In3GaSb2As2 (Cm) | GGA-PBEsol | shear modulus (Hill average): 24.36 GPa | Young's modulus (Hill average): 62.89 GPa | highest zone-centre vibration of the computed cell: 236.4 cm⁻¹ | Poisson's ratio (Hill average): 0.291 | Vickers hardness (empirical estimate): 3.679 GPa | longitudinal speed of sound in a polycrystal: 3.828 km/s
CsRb3Br8 (Cm) | PET-OMat-S+D3(BJ) (machine-learned potential) | shear modulus (Hill average): 3.09 GPa | Young's modulus (Hill average): 8.47 GPa | highest zone-centre vibration of the computed cell: 213.4 cm⁻¹ | energy of mixing from CsBr2 and RbBr2 in the C2/m structure: 2.630 meV/atom | Poisson's ratio (Hill average): 0.371 | longitudinal speed of sound in a polycrystal: 2.116 km/s
Ba2Hg3Ga (Pmm2) | PET-OMat-S (machine-learned potential) (remark: doubtful: it relaxed to a cell whose proportions differ from the given one's by over 8%) | shear modulus (Hill average): 8.26 GPa | Young's modulus (Hill average): 22.04 GPa | Poisson's ratio (Hill average): 0.335 | longitudinal speed of sound in a polycrystal: 2.056 km/s | transverse speed of sound in a polycrystal: 1.024 km/s | elastic Debye temperature: 106.4 K
Nb3ReS8 (R3m) | GFN1-xTB (tight binding) (remark: doubtful: it relaxed to a cell whose proportions differ from the given one's by over 8%) | shear modulus (Hill average): 28.77 GPa | Young's modulus (Hill average): 75.71 GPa | elastic constant C11: 132.7 GPa | elastic constant C12: 39.48 GPa | elastic constant C13: 27.08 GPa | elastic constant C33: 164.0 GPa